Computed values

* hydroxylated α-Al$_{2}$O$_{3}$(0001) surface (15.3 bridging OH nm⁻²), reaction O-H* + Mn(EtCp)2 → O-Mn(EtCp)* + EtCpH (first ligand exchange), 1.37 nm² surface cell: transition-state theory on ωB97M-V//r²SCAN+rVV10 (remark: r2SCAN+rVV10 missed its lab check on barriers; crowded by its periodic images) log10 of the rate constant of crossing the barrier in s⁻¹ (from the adsorbed state, 100 °C) -0.9, log10 of the rate constant of crossing the barrier in s⁻¹ (from the adsorbed state, 200 °C) 2.1, log10 of the rate constant of crossing the barrier in s⁻¹ (from the adsorbed state, 300 °C) 4.0, log10 of the rate constant of crossing the barrier in s⁻¹ (from the adsorbed state, 400 °C) 5.4
* α-cristobalite SiO2(101) with 4.9 OCH3 per nm², etch step (*O)3Si(OCH3) + HF(g) + H2O(g) → (*O)2SiF(OCH3) + *OH + H2O(g) (HF breaking the Si-O back bond, with H2O as the proton's relay), 1.63 nm² cell: transition-state theory on HSE06-D3(BJ)//r²SCAN+rVV10 with a ωB97M-V cluster correction (remark: r2SCAN+rVV10 missed its lab check on barriers; the products lie above the transition state) log10 of the rate constant of crossing the barrier in s⁻¹ (from the adsorbed state, 25 °C) -12.8, log10 of the rate constant of crossing the barrier in s⁻¹ (from the adsorbed state, 250 °C) -2.5, log10 of the rate constant of crossing the barrier in s⁻¹ (from the adsorbed state, 600 °C) 2.9
* (0001) surface of LaF$_{3}$, ligand transfer F* + AlCl(CH3)2 → Cl* + AlF(CH3)2, which hands Cl to a top La atom (originally bonded to 9 F; already with 2 Cl in place of as many F), 1.33 nm² surface cell: transition-state theory on HSE06-D3(BJ)//r²SCAN+rVV10 (remark: r2SCAN+rVV10 missed its lab check on barriers; a higher saddle may lie on the way; a lower path may exist; the products lie above the transition state; the saddle may be that of another motion) log10 of the rate constant of crossing the barrier in s⁻¹ (from the adsorbed state, 150 °C) 5.4, log10 of the rate constant of crossing the barrier in s⁻¹ (from the adsorbed state, 250 °C) 6.8, log10 of the rate constant of crossing the barrier in s⁻¹ (from the adsorbed state, 350 °C) 7.8
* β-Si$_{3}$N$_{4}$(0001) with surface Si-H and NH densities of 6.0 and 6.0 nm⁻², etch step (*N)2(*NH)SiH + HF(g) + NH3(g) → (*N)(*NH)SiHF + *NH + NH3(g) (HF breaking the Si-N back bond (to *N), with NH3 as the proton's relay), 1.50 nm² surface cell: transition-state theory on HSE06-D3(BJ)//r²SCAN+rVV10 with a CCSD(T) cluster correction (remark: r2SCAN+rVV10 missed its lab check on barriers) log10 of the rate constant of crossing the barrier in s⁻¹ (from the adsorbed state, 25 °C) -9.1, log10 of the rate constant of crossing the barrier in s⁻¹ (from the adsorbed state, 250 °C) -0.6, log10 of the rate constant of crossing the barrier in s⁻¹ (from the adsorbed state, 600 °C) 3.9
* bare (10$\bar{1}$0)-oriented wurtzite ZnO substrate, reaction GaMe3 → GaMe2* + Me* (dissociative adsorption), 1.34 nm² surface cell: transition-state theory on HSE06-D3(BJ)//r²SCAN+rVV10 (remark: r2SCAN+rVV10 missed its lab check on barriers; a lower path may exist) log10 of the rate constant of crossing the barrier in s⁻¹ (from the adsorbed state, 100 °C) 4.5, log10 of the rate constant of crossing the barrier in s⁻¹ (from the adsorbed state, 200 °C) 6.2, log10 of the rate constant of crossing the barrier in s⁻¹ (from the adsorbed state, 300 °C) 7.3, log10 of the rate constant of crossing the barrier in s⁻¹ (from the adsorbed state, 400 °C) 8.1
* otherwise adsorbate-free Ge(001)-(2×1), reaction SiH2Cl* → SiHCl* + H* (decomposition of an adsorbed fragment; the group's H moves to a surface Ge atom that is three or more bonds from its site, and its Si atom bonds to a surface Ge atom that is two bonds from its site) at the two atoms of one dimer (Ge-SiH2Cl and Ge-Cl), 2.56 nm² surface cell: transition-state theory on rev-vdW-DF2//r²SCAN+rVV10 (remark: r2SCAN+rVV10 missed its lab check on barriers; a higher saddle may lie on the way; a state with two lone dangling bonds may have a lower, spin-polarized form; other bonds change too; the reference surface relaxed to a lower form) log10 of the rate constant of crossing the barrier in s⁻¹ (300 °C) 3.0, log10 of the rate constant of crossing the barrier in s⁻¹ (400 °C) 4.5, log10 of the rate constant of crossing the barrier in s⁻¹ (500 °C) 5.5
* hydroxylated m-HfO$_{2}$($\bar{1}$11) with 2.3 terminal and 2.3 bridging OH groups per nm², reaction O-H* + Cu(hfac)(vtms) → O-Cu(vtms)* + Hhfac (first ligand exchange; vtms = vinyltrimethylsilane), 1.31 nm² surface cell: transition-state theory on HSE06-D3(BJ)//r²SCAN+rVV10 (remark: r2SCAN+rVV10 missed its lab check on barriers; a higher saddle may lie on the way; a lower path may exist; other bonds change too; the products lie above the transition state) log10 of the rate constant of crossing the barrier in s⁻¹ (from the adsorbed state, 100 °C) -13.1, log10 of the rate constant of crossing the barrier in s⁻¹ (from the adsorbed state, 200 °C) -7.5, log10 of the rate constant of crossing the barrier in s⁻¹ (from the adsorbed state, 300 °C) -3.8, log10 of the rate constant of crossing the barrier in s⁻¹ (from the adsorbed state, 400 °C) -1.2
* otherwise H-covered InN(0001), reaction B(C2H5)3(g) + NH2* → NH(B(C2H5)2)* + C2H6(g) (exchange with a surface group; the two bonds swap partners) at a surface In atom, H on three top atoms in four, a neighbouring In bears H, 1.30 nm² cell: transition-state theory on HSE06-D3(BJ)//r²SCAN+rVV10 (remark: not checked against measurements; the surface rearranged as it relaxed) log10 of the rate constant of crossing the barrier in s⁻¹ (from an intermediate, 400 °C) 3.1, log10 of the rate constant of crossing the barrier in s⁻¹ (from an intermediate, 550 °C) 4.9, log10 of the rate constant of crossing the barrier in s⁻¹ (from an intermediate, 700 °C) 6.2
* hydroxylated β-Ga$_{2}$O$_{3}$(010) with 5.8 terminal and 5.8 bridging OH/nm², reaction O-H* + Ga(tBu)3 → O-Ga(tBu)2* + isobutane (first ligand exchange), 1.37 nm² surface cell: transition-state theory on HSE06-D3(BJ)//r²SCAN+rVV10 (remark: r2SCAN+rVV10 missed its lab check on barriers; a lower path may exist) log10 of the rate constant of crossing the barrier in s⁻¹ (from the adsorbed state, 100 °C) 0.4, log10 of the rate constant of crossing the barrier in s⁻¹ (from the adsorbed state, 200 °C) 3.1, log10 of the rate constant of crossing the barrier in s⁻¹ (from the adsorbed state, 300 °C) 4.8, log10 of the rate constant of crossing the barrier in s⁻¹ (from the adsorbed state, 400 °C) 6.1
* otherwise H-covered Si(110), reaction GeCl3* + H* → GeCl2* + HCl(g) (elimination from an adsorbed fragment; the group's Cl leaves with the other site's H, and its Ge atom bonds to that site) at two bonded surface atoms (Ge-GeCl3 and Ge-H), 1.25 nm² cell: transition-state theory on HSE06-D3(BJ)//r²SCAN+rVV10 (remark: not checked against measurements; the saddle may be that of another motion) log10 of the rate constant of crossing the barrier in s⁻¹ (400 °C) -0.2, log10 of the rate constant of crossing the barrier in s⁻¹ (600 °C) 3.2, log10 of the rate constant of crossing the barrier in s⁻¹ (800 °C) 5.3, log10 of the rate constant of crossing the barrier in s⁻¹ (1000 °C) 6.8
* hydrogen-passivated silicon (110) surface outside the reaction site, reaction SiHCl3(g) → SiHCl2* + Cl* (dissociative adsorption) at two top atoms that face each other across a trough (bare Si and bare Si), 1.25 nm² surface cell: transition-state theory on r²SCAN+rVV10 (remark: this method missed its lab check on barriers) log10 of the rate constant of crossing the barrier in s⁻¹ (from the adsorbed state, 800 °C) 10.3
* bare Rh(111), reaction NH2* → NH* + H* (ligand's decomposition on a metal; following NH3 → NH2* + H), 0.99 nm² cell: transition-state theory on rev-vdW-DF2//r²SCAN+rVV10 (remark: not checked against measurements; its electronic state is in doubt; r2SCAN+rVV10's magnetism here may be an artefact) log10 of the rate constant of crossing the barrier in s⁻¹ (100 °C) 2.5, log10 of the rate constant of crossing the barrier in s⁻¹ (200 °C) 4.7, log10 of the rate constant of crossing the barrier in s⁻¹ (300 °C) 6.2, log10 of the rate constant of crossing the barrier in s⁻¹ (400 °C) 7.3
* bare Al(111), reaction F* + H* → HF (ligand's removal by adsorbed hydrogen; following HF → F* + H*), 1.10 nm² cell: transition-state theory on RPBE//r²SCAN+rVV10 (remark: not checked against measurements) log10 of the rate constant of crossing the barrier in s⁻¹ (100 °C) -3.2, log10 of the rate constant of crossing the barrier in s⁻¹ (200 °C) 0.2, log10 of the rate constant of crossing the barrier in s⁻¹ (300 °C) 2.5, log10 of the rate constant of crossing the barrier in s⁻¹ (400 °C) 4.0
* otherwise clean InP(110), reaction H* + H* → H2(g) (recombinative desorption) at two top atoms that face each other across a trough (In-H and P-H), 1.47 nm² cell: transition-state theory on HSE06-D3(BJ)//r²SCAN+rVV10 (remark: r2SCAN+rVV10 missed its lab check on barriers) log10 of the rate constant of crossing the barrier in s⁻¹ (400 °C) 7.3, log10 of the rate constant of crossing the barrier in s⁻¹ (550 °C) 8.3, log10 of the rate constant of crossing the barrier in s⁻¹ (700 °C) 9.0
* OH-covered bixbyite In$_{2}$O$_{3}$(111), bridging OH site density 3.4 per nm², reaction O-ZnMe* + H2O → O-Zn(OH)* + CH4 (co-reactant's ligand exchange; following O-H* + ZnMe2 → O-ZnMe* + CH4; the grafted Zn is bonded to one O and one OH of the surface), 1.78 nm² surface cell: transition-state theory on ωB97M-V//r²SCAN+rVV10 (remark: r2SCAN+rVV10 missed its lab check on barriers) log10 of the rate constant of crossing the barrier in s⁻¹ (from the adsorbed state, 400 °C) 2.5
* hydroxylated anatase TiO2(001), with 4.7 terminal OH per nm², reaction O-H* + GaMe3 → O-GaMe2* + CH4 (first ligand exchange), 1.28 nm² cell: transition-state theory on HSE06-D3(BJ)//r²SCAN+rVV10 (remark: r2SCAN+rVV10 missed its lab check on barriers) log10 of the rate constant of crossing the barrier in s⁻¹ (from the adsorbed state, 400 °C) 8.8
* bare RuO2(110), etch step *OH + *OH → *O + H2O(g) (H2O forming from OH and a neighbouring OH; once the site has reacted with 2 HCl), 1.18 nm² cell: transition-state theory on r²SCAN+rVV10 (remark: not checked against measurements; r2SCAN+rVV10's magnetism here may be an artefact; the initial surface may have a lower form; the products lie above the transition state) log10 of the rate constant of crossing the barrier in s⁻¹ (25 °C) -22.9, log10 of the rate constant of crossing the barrier in s⁻¹ (250 °C) -7.1, log10 of the rate constant of crossing the barrier in s⁻¹ (600 °C) 1.3
* hydroxylated rutile SnO2(110), with 4.7 terminal OH and 4.7 bridging OH per nm², reaction O-Sn(OMe)3* + H2O → O-Sn(OH)(OMe)2* + MeOH (co-reactant's ligand exchange; following O-H* + Sn(OMe)4 → O-Sn(OMe)3* + MeOH; the grafted Sn is bonded to one O and one OH of the surface), 1.29 nm² supercell: transition-state theory on HSE06-D3(BJ)//r²SCAN+rVV10 (remark: r2SCAN+rVV10 missed its lab check on barriers; a barrierless path may exist; a lower path may exist; sensitive to the slab's thickness; the products lie above the transition state; the starting surface has a lower form) log10 of the rate constant of crossing the barrier in s⁻¹ (from the adsorbed state, 400 °C) 10.2
* otherwise H-saturated Si(001)(2×1), reaction SiHCl3(g) → SiHCl2* + Cl* (dissociative adsorption; SiHCl2 goes to the P atom and Cl to the Si atom) at the two atoms of one dimer (bare Si and bare P), 2.36 nm² surface cell: transition-state theory on HSE06-D3(BJ)//r²SCAN+rVV10 (remark: r2SCAN+rVV10 missed its lab check on barriers) log10 of the rate constant of crossing the barrier in s⁻¹ (from the adsorbed state, 800 °C) 9.0, log10 of the rate constant of crossing the barrier in s⁻¹ (from the adsorbed state, 1000 °C) 9.4
* unpassivated clean GaSb(110) surface, reaction PH2C(CH3)3(g) → PHC(CH3)3* + H* (dissociative adsorption; PHC(CH3)3 goes to the Ga atom and H to the Sb atom) at two bonded surface atoms (bare Ga and bare Sb), 1.58 nm² surface cell: transition-state theory on HSE06-D3(BJ)//r²SCAN+rVV10 (remark: r2SCAN+rVV10 missed its lab check on barriers) log10 of the rate constant of crossing the barrier in s⁻¹ (from the adsorbed state, 400 °C) 1.5, log10 of the rate constant of crossing the barrier in s⁻¹ (from the adsorbed state, 550 °C) 3.6, log10 of the rate constant of crossing the barrier in s⁻¹ (from the adsorbed state, 700 °C) 5.1
* H-covered GaN(0001)-2×2 with N adatoms, reaction Ga(CH3)3(g) + H* → Ga(CH3)2* + CH4(g) (exchange with a surface group; the molecule's C atom bonds to the surface group's H atom, and the rest of the molecule stays on the surface) at a surface N adatom, 1.05 nm² cell: transition-state theory on ωB97M-V//r²SCAN+rVV10 (remark: not checked against measurements; a lower path may exist) log10 of the rate constant of crossing the barrier in s⁻¹ (from the adsorbed state, 700 °C) 6.4, log10 of the rate constant of crossing the barrier in s⁻¹ (from the adsorbed state, 900 °C) 7.6, log10 of the rate constant of crossing the barrier in s⁻¹ (from the adsorbed state, 1100 °C) 8.4
* otherwise adsorbate-free GaP(110), reaction Cl* + H* → HCl(g) (recombinative desorption) at two top atoms that face each other across a trough (Ga-Cl and P-H), 1.25 nm² supercell: transition-state theory on r²SCAN+rVV10 (remark: this method missed its lab check on barriers; the products lie above the transition state; the saddle may be that of another motion) log10 of the rate constant of crossing the barrier in s⁻¹ (400 °C) 6.1, log10 of the rate constant of crossing the barrier in s⁻¹ (550 °C) 7.5, log10 of the rate constant of crossing the barrier in s⁻¹ (700 °C) 8.5
* RuAl(110) with 1.0 Br per nm² on its terrace, etch step *RuBr + *Br → RuBr2(g) (the Ru is an adatom, and takes Br from the terrace), 1.00 nm² cell: transition-state theory on r²SCAN+rVV10 (remark: not checked against measurements; a higher saddle may lie on the way; r2SCAN+rVV10's magnetism here may be an artefact; the products lie above the transition state) log10 of the rate constant of crossing the barrier in s⁻¹ (25 °C) 2.4, log10 of the rate constant of crossing the barrier in s⁻¹ (250 °C) 6.6, log10 of the rate constant of crossing the barrier in s⁻¹ (600 °C) 8.9
* OH-covered bixbyite Y$_{2}$O$_{3}$(111), bridging OH site density 3.1 per nm², reaction O-H* + AlMe3 → O-AlMe2* + CH4 (first ligand exchange), 1.94 nm² surface cell: transition-state theory on RPBE//r²SCAN+rVV10 (remark: r2SCAN+rVV10 missed its lab check on barriers; a lower path may exist) log10 of the rate constant of crossing the barrier in s⁻¹ (from the adsorbed state, 100 °C) -1.4, log10 of the rate constant of crossing the barrier in s⁻¹ (from the adsorbed state, 200 °C) 1.6, log10 of the rate constant of crossing the barrier in s⁻¹ (from the adsorbed state, 300 °C) 3.5, log10 of the rate constant of crossing the barrier in s⁻¹ (from the adsorbed state, 400 °C) 4.9